Within r²SCAN, Al<sub>2</sub>As<sub>3</sub>In [Imm2] (-1% uniaxial strain along [001]) (remark: doubtful) is found to have a m<sub>e</sub>* of 0.10 m₀. Ga<sub>2</sub>S<sub>3</sub> [Cm] (+0.8% uniaxial strain along [001]) was studied in r²SCAN, where its m<sub>e</sub>* equals 0.35 m₀. LiNbRuGe [F-43m] was studied in GAM, where its m<sub>e</sub>* equals 0.39 m₀. Within r²SCAN+D3(BJ), Te2O2SeS [Pm] (+2% biaxial strain in the (001) plane, other dimensions held) is found to have a m<sub>e</sub>* of 0.27 m₀. Within r²SCAN, SrNiO3 [P63mc] (-2.25% biaxial strain in the (11-20) plane) (remark: doubtful) is found to have a m<sub>e</sub>* of 1.37 m₀. CsAsH [C2/m] was studied in r²SCAN, where its m<sub>e</sub>* equals 0.47 m₀. Within rVV10, C<sub>4</sub>H<sub>4</sub>GaI<sub>3</sub>N<sub>2</sub> [P-1] (remark: doubtful) is found to have a m<sub>e</sub>* of 5.13 m₀. Within r²SCAN, F<sub>6</sub>K<sub>2</sub>Pd [Fm-3m] is found to have a m<sub>e</sub>* of 1.96 m₀.